crystal, symmetry, system, theory, remark, result
GeSe, -, "free-standing 2D crystal, +1.6% equibiaxial in-plane strain", GGA-PBEsol, -, harmonic mean of the directional hole effective masses 0.171 m0; total energy per atom referenced to zero strain 4.004 meV per atom; avg. in-plane σ2D (tension > 0) 1.022 N/m
tetragonal TaRhCo2, "P4/mmm, tetragonal", -, r²SCAN, -, density of states within about 0.2 eV of the Fermi energy 0.662 states/eV per atom; average band velocity magnitude at EF 3.502 10⁵ m/s
orthorhombic Hf3NbO8, "Amm2, orthorhombic", -3% strain applied along the [010] axis, GGA-PBEsol, -, a 3.612 angstrom; lattice parameter b 6.878 angstrom; unit cell dimension c 10.22 angstrom; ρ 9.891 g/cm³; mean nearest-neighbour distance 2.039 angstrom; minimum distance from Hf to its nearest neighbors 2.025 angstrom
anti-CdCl2-type Cs2O, "R-3m, rhombohedral", -, GGA-PBEsol, -, low-frequency dielectric constant 12
orthorhombic CdZn4SSe4, "Imm2, orthorhombic", sheared by +3.6% between the [001] and [100] axes, PBE0@PBE, -, calculated minimum direct band gap 2.775 eV
RhCd2, P4/mmm, +0.8% biaxial strain in the (001) plane, WC, without LO-TO splitting, highest Γ-point phonon frequency 228 cm⁻¹
pyrargyrite Ag3SbS3, -, -2.4% biaxial strain parallel to (0001), HSE06@PBE, -, calculated minimum direct band gap 1.670 eV
R8 Ge, -, -, revPBE, -, density of states within about 0.2 eV of the Fermi energy 0.131 states/eV per atom